aqueous cleavage of the Sn-O bond of Sn(OH)3-OGa(OH)2(H2O) (a cluster model of an oxide of In, Ga, Zn or Sn, such as IGZO or ITO) by acid hydrolysis with H3O⁺, 3 further explicit waters, etchant at 1 mol/L, hydrolysis by LC-ωPBE-D3(BJ)/SMD//B3LYP-D4 (remark: this method missed its lab check; includes the metal's uptake of water; the metal may hold too few waters; forms with a further bridge, which can be much lower, were left out) -> Gibbs energy of the reactant complex relative to the separated reactants (25 °C) -69.7 kJ/mol, Gibbs energy of the transition state relative to the separated reactants (Sn-O breaks, 25 °C) -19.0 kJ/mol
the aqueous oxidation of the Si-Si bond of Si(OH)3-SiH2BH3⁻ (a cluster model of boron-doped silicon) by HO2⁻, 3 further explicit waters, etchant at 1 mol/L, multistep oxidation by LC-ωPBE-D3(BJ)/SMD//B3LYP-D4 (remark: this method missed its lab check; continuum solvation is poor at so high a charge) -> Gibbs energy of the reactant complex relative to the separated reactants (25 °C) 9.4 kJ/mol, Gibbs energy of the first transition state relative to the separated reactants (Si-O forms, 25 °C) 60.3 kJ/mol, Gibbs energy of the intermediate relative to the separated reactants (adduct, 25 °C) 35.4 kJ/mol, Gibbs energy of the second transition state relative to the separated reactants (Si-O forms, Si-Si breaks, O-O breaks and H transfer, 25 °C) 77.0 kJ/mol, Gibbs energy of the product complex relative to the separated reactants (25 °C) -538.9 kJ/mol
oxidation of the Ge–Ge bond in the germanium cluster model GeH₂(GeH₃)–GeH₃ by HO₂⁻ in aqueous solution, 2 further explicit waters, etchant at 1 mol/L, one-step oxidation by PBE0-D3(BJ)/SMD//B3LYP-D4 (remark: this method missed its lab check) -> Gibbs energy of the reactant complex relative to the separated reactants (25 °C) 27.0 kJ/mol, Gibbs energy of the transition state relative to the separated reactants (2 Ge-O bonds form, Ge-Ge breaks, O-O breaks and H transfer, 25 °C) 109.8 kJ/mol, Gibbs energy of the product complex relative to the separated reactants (25 °C) -305.4 kJ/mol
cleavage of the Si–O bond by H₃PO₄ in water for the Si(OH)₃-OSiH₃ cluster model of SiO₂, 1 further explicit water, etchant at 1 mol/L, associative path by r2SCAN-D4/SMD//B3LYP-D4 (remark: this method missed its lab check) -> Gibbs energy of the reactant complex relative to the separated reactants (25 °C) 9.1 kJ/mol, Gibbs energy of the first transition state relative to the separated reactants (Si-O forms, 25 °C) 39.2 kJ/mol, Gibbs energy of the first intermediate relative to the separated reactants (adduct, 25 °C) 34.8 kJ/mol, Gibbs energy of the second transition state relative to the separated reactants (H transfer, 25 °C) 65.1 kJ/mol, Gibbs energy of the second intermediate relative to the separated reactants (adduct, 25 °C) 55.4 kJ/mol, Gibbs energy of the third transition state relative to the separated reactants (Si-O breaks, 25 °C) 61.5 kJ/mol
aqueous cleavage of the Si-C bond of SiF3-C≡CH (a cluster model of a low-k film, as made or after a plasma) by water, 3 further explicit waters, in pure water, associative path by ωB97M-V/SMD//B3LYP-D4 (remark: this method missed its lab check) -> Gibbs energy of the reactant complex relative to the separated reactants (25 °C) 21.3 kJ/mol, Gibbs energy of the first intermediate relative to the separated reactants (adduct, 25 °C) 4.2 kJ/mol, Gibbs energy of the second intermediate relative to the separated reactants (adduct, 25 °C) -0.7 kJ/mol, Gibbs energy of the third transition state relative to the separated reactants (Si-C breaks and 2 H transfers, 25 °C) 77.4 kJ/mol, Gibbs energy of the product complex relative to the separated reactants (25 °C) -53.8 kJ/mol
the aqueous cleavage of the Si-Si bond of SiH2F-SiH3 (a cluster model of silicon) by water (helped by NH3), 3 further explicit waters, etchant at 1 mol/L, associative path by ωB97M-V/C-PCM//B3LYP-D4 (remark: this method missed its lab check) -> Gibbs energy of the reactant complex relative to the separated reactants (25 °C) 29.7 kJ/mol, Gibbs energy of the first transition state relative to the separated reactants (Si-O forms and 2 H transfers, 25 °C) 42.6 kJ/mol, Gibbs energy of the first intermediate relative to the separated reactants (adduct, 25 °C) 20.9 kJ/mol, Gibbs energy of the second transition state relative to the separated reactants (Si-Si breaks, 25 °C) 43.8 kJ/mol, Gibbs energy of the second intermediate relative to the separated reactants (with the bond broken and a new group on the center, 25 °C) 30.5 kJ/mol, Gibbs energy of the product complex relative to the separated reactants (25 °C) -91.4 kJ/mol
the aqueous cleavage of the Si-O bond of Si(OSiH3)F2-OSiH3 (a cluster model of SiO2) by H3PO4, 6 further explicit waters, etchant at 1 mol/L, associative path by PBE0-D3(BJ)/SMD//B3LYP-D4 (remark: this method missed its lab check) -> Gibbs energy of the reactant complex relative to the separated reactants (25 °C) 31.8 kJ/mol, Gibbs energy of the first transition state relative to the separated reactants (Si-O forms and 2 H transfers, 25 °C) 56.0 kJ/mol, Gibbs energy of the first intermediate relative to the separated reactants (adduct, 25 °C) 38.3 kJ/mol, Gibbs energy of the second transition state relative to the separated reactants (3 H transfers, 25 °C) 60.3 kJ/mol, Gibbs energy of the second intermediate relative to the separated reactants (adduct, 25 °C) 64.8 kJ/mol, Gibbs energy of the third transition state relative to the separated reactants (Si-O breaks, 25 °C) 69.1 kJ/mol
aqueous oxidation of the Si-Si bond of SiH2-SiH2 in the ring SiH2(SiH2)5 (a cluster model of amorphous silicon) by H2O2, 3 further explicit waters, etchant at 1 mol/L, multistep oxidation by PBE0-D3(BJ)/SMD//B3LYP-D4 (remark: this method missed its lab check) -> Gibbs energy of the reactant complex relative to the separated reactants (25 °C) 29.5 kJ/mol, Gibbs energy of the intermediate relative to the separated reactants (adduct, 25 °C) 99.9 kJ/mol, Gibbs energy of the second transition state relative to the separated reactants (Si-O forms, Si-Si breaks, O-O breaks and H transfer, 25 °C) 114.6 kJ/mol, Gibbs energy of the product complex relative to the separated reactants (25 °C) -429.3 kJ/mol
the aqueous oxidation of the Cd-Te bond of Cd(OH)(H2O)2-TeH (a cluster model of CdTe) by H2O2, 3 further explicit waters, etchant at 1 mol/L, multistep oxidation by ωB97M-V/SMD//B3LYP-D4 (remark: this method missed its lab check; a structure keeps a stray imaginary mode; includes the metal's uptake of water; the metal may hold too few waters) -> Gibbs energy of the reactant complex relative to the separated reactants (25 °C) 2.9 kJ/mol, Gibbs energy of the first intermediate relative to the separated reactants (with the bond whole and no new group other than water on the metal after the oxidant has split, 25 °C) -166.0 kJ/mol, Gibbs energy of the second transition state relative to the separated reactants (H transfer, 25 °C) -160.6 kJ/mol, Gibbs energy of the second intermediate relative to the separated reactants (with the bond whole and no new group other than water on the metal after the oxidant has split, 25 °C) -161.5 kJ/mol, Gibbs energy of the third transition state relative to the separated reactants (Cd-O forms, 25 °C) -154.3 kJ/mol, Gibbs energy of the third intermediate relative to the separated reactants (with the bond whole and a new group other than water on the metal after the oxidant has split, 25 °C) -168.7 kJ/mol
the aqueous cleavage of the In-N bond of InF2(H2O)-NHIn(OH)2(H2O) (a cluster model of InN) by HF with H3O⁺, 3 further explicit waters, etchant at 1 mol/L, its parts already together, a path on which the metal first binds the new group by LC-ωPBE-D3(BJ)/SMD//B3LYP-D4 (remark: this method missed its lab check; includes the metal's uptake of water; the metal may hold too few waters; forms with a further bridge, which can be much lower, were left out) -> Gibbs energy of the reactant complex relative to the separated reactants (25 °C) -108.2 kJ/mol, Gibbs energy of the first transition state relative to the separated reactants (In-F forms, 25 °C) -84.1 kJ/mol, Gibbs energy of the intermediate relative to the separated reactants (with the bond whole and a new group other than water on the metal, 25 °C) -120.9 kJ/mol, Gibbs energy of the second transition state relative to the separated reactants (In-N breaks and 2 H transfers, 25 °C) -36.9 kJ/mol, Gibbs energy of the product complex relative to the separated reactants (25 °C) -139.8 kJ/mol
NH₃-assisted Si(NH₂)(OH)₂-NHSiH₃ + H2O reaction (aqueous Si–N cleavage, silicon nitride cluster model), 3 further explicit waters, etchant at 1 mol/L, associative path by PBE0-D3(BJ)/SMD//B3LYP-D4 (remark: this method missed its lab check) -> Gibbs energy of the reactant complex relative to the separated reactants (25 °C) 16.0 kJ/mol, Gibbs energy of the first transition state relative to the separated reactants (Si-O forms and H transfer, 25 °C) 49.7 kJ/mol, Gibbs energy of the first intermediate relative to the separated reactants (adduct, 25 °C) 21.1 kJ/mol, Gibbs energy of the second intermediate relative to the separated reactants (adduct, 25 °C) 0.1 kJ/mol, Gibbs energy of the third transition state relative to the separated reactants (H transfer, 25 °C) 34.7 kJ/mol, Gibbs energy of the third intermediate relative to the separated reactants (adduct, 25 °C) 30.7 kJ/mol
Si-C bond rupture in the SiF₃-CH₂F model cluster by OH⁻(aq), representing a pristine or plasma-processed low-k film, 3 further explicit waters, etchant at 1 mol/L, associative path by PBE0-D3(BJ)/SMD//B3LYP-D4 (remark: this method missed its lab check) -> Gibbs energy of the reactant complex relative to the separated reactants (25 °C) 30.8 kJ/mol, Gibbs energy of the intermediate relative to the separated reactants (adduct, 25 °C) -73.2 kJ/mol, Gibbs energy of the second transition state relative to the separated reactants (Si-O forms, Si-C breaks and H transfer, 25 °C) 60.3 kJ/mol, Gibbs energy of the product complex relative to the separated reactants (25 °C) -169.3 kJ/mol
breaking of the Si-O bond in a cluster model of SiO₂, Si(OH)F₂-OSiH₃, on reaction with OH⁻ in the aqueous phase, 1 further explicit water, etchant at 1 mol/L, associative path by PBE0-D3(BJ)/SMD//B3LYP-D4 (remark: this method missed its lab check; with so few waters the separated reactants lie too high, so the etchant seems too reactive) -> Gibbs energy of the reactant complex relative to the separated reactants (25 °C) -64.0 kJ/mol, Gibbs energy of the first transition state relative to the separated reactants (Si-O forms and 2 H transfers, 25 °C) -5.0 kJ/mol, Gibbs energy of the intermediate relative to the separated reactants (adduct, 25 °C) -80.5 kJ/mol, Gibbs energy of the second transition state relative to the separated reactants (Si-O breaks and H transfer, 25 °C) -22.6 kJ/mol, Gibbs energy of the product complex relative to the separated reactants (25 °C) -69.9 kJ/mol
breaking of the Si–O bond in the SiO₂ model compound SiF₃-OSi(OH)₃ by ethanoic acid under aqueous conditions, 3 further explicit waters, etchant at 1 mol/L, associative path by ωB97M-V/SMD//B3LYP-D4 (remark: this method missed its lab check) -> Gibbs energy of the reactant complex relative to the separated reactants (25 °C) 12.3 kJ/mol, Gibbs energy of the first transition state relative to the separated reactants (Si-O forms, 25 °C) 16.2 kJ/mol, Gibbs energy of the first intermediate relative to the separated reactants (adduct, 25 °C) 15.5 kJ/mol, Gibbs energy of the second transition state relative to the separated reactants (Si-O forms, 25 °C) 40.5 kJ/mol, Gibbs energy of the second intermediate relative to the separated reactants (adduct, 25 °C) 17.2 kJ/mol, Gibbs energy of the third transition state relative to the separated reactants (Si-O breaks and H transfer, 25 °C) 48.8 kJ/mol
the aqueous cleavage of the Si-N bond of Si(NH2)3-NH2 (a cluster model of silicon nitride) by OH⁻, 2 further explicit waters, etchant at 1 mol/L, associative path by r2SCAN-D4/SMD//B3LYP-D4 (remark: this method missed its lab check) -> Gibbs energy of the reactant complex relative to the separated reactants (25 °C) 21.7 kJ/mol, Gibbs energy of the first transition state relative to the separated reactants (Si-O forms and H transfer, 25 °C) 68.4 kJ/mol, Gibbs energy of the first intermediate relative to the separated reactants (adduct, 25 °C) 36.8 kJ/mol, Gibbs energy of the second intermediate relative to the separated reactants (adduct, 25 °C) 22.8 kJ/mol, Gibbs energy of the third transition state relative to the separated reactants (Si-N breaks, 25 °C) 30.8 kJ/mol, Gibbs energy of the product complex relative to the separated reactants (25 °C) -36.6 kJ/mol
aqueous-phase reaction in which the HO₂⁻ anion oxidizes the Si-H bond of a SiH(SiH₃)₂-H cluster used to model silicon, 4 further explicit waters, etchant at 1 mol/L, multistep oxidation by r2SCAN-D4/SMD//B3LYP-D4 (remark: this method missed its lab check) -> Gibbs energy of the reactant complex relative to the separated reactants (25 °C) 20.4 kJ/mol, Gibbs energy of the first transition state relative to the separated reactants (Si-O forms, 25 °C) 34.6 kJ/mol, Gibbs energy of the intermediate relative to the separated reactants (adduct, 25 °C) 24.4 kJ/mol, Gibbs energy of the second transition state relative to the separated reactants (H-O forms, Si-H breaks and O-O breaks, 25 °C) 42.3 kJ/mol, Gibbs energy of the product complex relative to the separated reactants (25 °C) -406.5 kJ/mol